Calculated properties

| Formula | Space group | Case | Functional | Remark | IP [eV] |
|---|---|---|---|---|---|
| InGaSSe | P3m1 | two-dimensional crystal, layer count 2 | rVV10 | doubtful | 5.99 |